First-principles data

DFT-r2SCAN predicts that Rb3Gd(BO3)2 (P-3m1) has a ΔE_hull of 0.0 meV per atom, an E_coh per atom of 5.60 eV atom⁻¹ and a density of 4.49 g/cm^3. r2SCAN+U predicts that the gadolinium nickel oxide GdNi2O4 (Fd-3m) has an unscreened Drude plasma frequency ħω_p of 1.53 eV, a position of the lowest plasmon resonance of 1.21 eV, a transparency bandwidth above the plasmon resonance of 0.30 eV, a solar absorptance of an opaque sample of 74 %, a luminous transmittance T_lum for a 10 nm thin film of 72 % and a mean imaginary part of the interband dielectric function from 800 to 2500 nm of 4.3.